r²SCAN+rVV10 predicts that the reaction OH* + imidazole → N2C3H3* + H2O on amorphous SiO2 with 4.1 OH per nm² (1.45 nm² cell) (remark: this method missed its lab check on barriers; one patch of a glass that a learned potential made; the adsorbed and transition states count from slightly different forms of the surface; the reference surface relaxed to a lower form; the slab has a lower form) has an activation energy Ea referenced to the adsorbed state of 2.09 eV.